Computed values

- Hf2ZrTiN4 [P2/m, No. 10]: PBEsol lattice constant a 5.446 Å, lattice constant b 3.151 Å, lattice constant c 5.451 Å, density 10.40 g/cm³, mean distance to the nearest neighbour 2.213 Å, β of the conventional cell 109.5 °